{"formula": "ZrPtPd2", "sg": "Cmcm, #63", "xc": "MACE-MPA-0 (machine-learned potential)", "G_H [GPa]": 77.99, "Young's modulus (Voigt–Reuss–Hill average) [GPa]": 205.6, "Poisson's ratio (Hill)": 0.318, "speed of sound (longitudinal, polycrystalline) [km/s]": 4.835, "v_t (polycrystal) [km/s]": 2.496, "Debye temperature Θ_D from the average sound velocity [K]": 326.5}
{"formula": "LuNi2Si2", "sg": "I4/mmm, #139", "xc": "SOGGA", "density of states within about 0.2 eV of the Fermi energy [states/eV per atom]": 0.606}
{"formula": "ThOHI", "sg": "R-3m, #166", "xc": "MACE-MPA-0+D3(BJ) (machine-learned potential)", "ΔE_f [eV atom⁻¹]": -2.31}
{"formula": "L12 titanium trialuminide", "sg": "Pm-3m, #221", "xc": "EAM (force field)", "min. optical phonon freq. at Γ (imag. as negative) [1/cm]": 152.6}
{"formula": "ScGe2NbO8", "sg": "I-4", "xc": "PET-MAD-S 1.6+D3(BJ) (machine-learned potential)", "compression modulus [GPa]": 219}
{"formula": "HfScTa2Ga2", "sg": "Imma", "xc": "SG4", "ΔE_f [eV atom⁻¹]": -0.38}
{"formula": "AuBiOS", "sg": "Cmme, #67", "xc": "DFT-PBEsol", "ΔE_f [eV atom⁻¹]": -0.66}
{"formula": "CeBr2I", "sg": "Cmcm, #63", "case": "at the lattice parameters of AcBr2I", "xc": "DFT-r2SCAN", "largest local magnetic moment (spin contribution) [μB]": 1.021}
{"formula": "NaCa2PO", "sg": "P4/mmm", "xc": "mBJ", "calculated minimum direct energy gap [eV]": 1.898}
{"formula": "yttrium orthoniobate", "sg": "P2/c, #13", "xc": "WC", "electron effective mass [m0]": 1.86}
{"formula": "LaHfPt2Ge2", "sg": "P-3m1, #164", "xc": "DFT-HSE06", "elastic stiffness c33 [GPa]": 160.6, "elastic stiffness c44 [GPa]": 48.18, "Poisson's ratio (Hill)": 0.310, "speed of sound (longitudinal, polycrystalline) [km/s]": 4.162, "v_t (polycrystal) [km/s]": 2.182, "Debye temperature Θ_D from the average sound velocity [K]": 268.0}
{"formula": "Heusler TiFe2Si", "xc": "DFT (LDA)", "ΔE_f [eV atom⁻¹]": -0.86}